Al4Si2C5 [R-3m] was studied in hybrid DFT (HSE06), where its computed energy band gap equals 1.81 eV.
Within r²SCAN+U, La2CuFeO6 [P2_1/c] is found to have a highest magnetic moment on any atom of 3.76 μB, a Js of 0.29 T and a ferromagnetic stabilization energy relative to the lowest competing magnetic order of -221 meV per magnetic atom.
Within r²SCAN+rVV10, ScAg3Sb2 [P4mm] is found to have a calculated density of 7.98 g/cm³, an energy above the convex hull of competing phases of 91 meV/atom, an atomisation energy per atom of 3.50 eV/atom and a DOS at the Fermi level of 0.36 per eV per atom.
Ca2VO4 [Pbca] was studied in hybrid DFT (HSE06), where its cell volume per atom equals 12.1 A^3/atom.
yttrium borate [Pm-3m] was studied in DFT (r2SCAN), where its calculated density equals 5.92 g/cm³ and its atomisation energy per atom equals 6.24 eV/atom.
Within r²SCAN+rVV10, the TlGeTe(0001) surface [R-3m] is found to have a work function of 5.34 eV.
Sc2IrO5 [P2/m] was studied in DFT (r2SCAN), where its calculated density equals 6.56 g/cm³, its energy above the convex hull of competing phases equals 83 meV/atom, its atomisation energy per atom equals 6.36 eV/atom and its DOS at the Fermi level equals 0.16 per eV per atom.
Within DFT (r2SCAN), Sr4O3 [C2/m] is found to have a calculated density of 4.31 g/cm³, an energy above the convex hull of competing phases of 41 meV/atom, an atomisation energy per atom of 4.75 eV/atom and a DOS at the Fermi level of 0.07 per eV per atom.
ScVAsSe2 [P2/m] was studied in r²SCAN+rVV10 (remark: the magnetic order is undecided), where its highest magnetic moment on any atom equals 2.42 μB, its Js equals 0.03 T, its magnitude of the spin polarization at the Fermi level equals 17 % and its ferromagnetic stabilization energy relative to the lowest competing magnetic order equals -75 meV per magnetic atom.
Sn2IrO6 [Cmmm] was studied in r²SCAN+rVV10, where its ΔEf equals -1.58 eV/atom.
Within DFT (r2SCAN), BaV3Rh5 [C2/m] is found to have a ΔEf of -0.34 eV/atom.
Within r²SCAN0, sodium tetrachloroberyllate [Pnma] is found to have a cell volume per atom of 23.1 A^3/atom.